Computed values

gas-phase reaction FeF2 → FeF + F
functional: r²SCAN-D4//PBE0-D3(BJ)
remark: a ground state's spin is unsure
bond dissociation energy at 298 K (as an enthalpy): 559.0 kJ mol⁻¹

the gas-phase reaction GaCl2(NCO) → GaCl2 + NCO
functional: ωB97M-V//PBE0-D3(BJ)
remark: not checked against measurements
bond dissociation energy at 298 K (as an enthalpy): 395.4 kJ mol⁻¹
Gibbs free energy change of the reaction at 298 K and 1 bar: 348 kJ mol⁻¹
Gibbs free energy change of the reaction at 500 K and 1 bar: 313 kJ mol⁻¹
Gibbs free energy change of the reaction at 700 K and 1 bar: 279 kJ mol⁻¹